* hydroxyl-terminated wurtzite ZnO(0001) with bridging OH at a surface density of 5.6 nm⁻², O atom (in C3H7O; bonded to C, and to Zn of the surface; accepting 2 H bonds from O) of reacted iPrOH (split into C3H7O (on Zn) and H (on O)), coverage 0.92 per nm²: r2SCAN ΔSCF on r2SCAN+rVV10 geometries (remark: the slab has an unscreened polarization field; other products may be lower) final-state contribution to the O 1s core-level shift relative to the substrate peak 0.91 eV